{"compound": "Cu2CdSiSTe2Se", "space_group": "Cm", "method": "TPSS", "remark": "doubtful: it includes the strain energy of another functional's geometry", "energy of mixing from Cu2CdSiSTe3 and Cu2CdSiSSe3 in the Cm structure [meV/atom]": 15.01}